Within r2SCAN, α-Sr3P2O8 is found to have a calculated minimum direct band gap of 6.583 eV.